Computed values

Co2Fe3Ni (P3m1, trigonal) by PET-OMat-S (machine-learned potential) (remark: not the ground state) => elastic constant C44 60.37 GPa, Poisson's ratio (Hill average) 0.282, longitudinal speed of sound in a polycrystal 5.067 km/s, transverse speed of sound in a polycrystal 2.792 km/s, elastic Debye temperature 417.5 K
BaNi2Si (R-3m, rhombohedral) by MACE-MPA-0 (machine-learned potential) => elastic constant C44 13.15 GPa, Poisson's ratio (Hill average) 0.315, longitudinal speed of sound in a polycrystal 4.349 km/s, transverse speed of sound in a polycrystal 2.262 km/s, elastic Debye temperature 276.4 K